Calculations on the band of the rock of CH3 bonded to Si (mixed with the antisymmetric Si-C stretch of CH3 bonded to Si; motion of the slab's own bonds; the 3rd highest in wavenumber of 3 such; 2 modes per cell) at the reacting site before the step O-SiMe3* + ZrCp(NMe2)3 → O-Zr(C5H5)(NMe2)2* + SiMe3(NMe2) (earlier: SiMe3(NMe2) binds at O-H and loses NMe2 as HNMe2) on hydroxylated α-cristobalite SiO2(101) (single silanols, 4.9 OH/nm²) (cell covering 1.6 square nanometres) with GGA-PBEsol (remark: not checked against measurements; less sure, as it couples to atoms that were held) yield an infrared intensity (per cell, field normal to the surface) of 0.1 km/mol.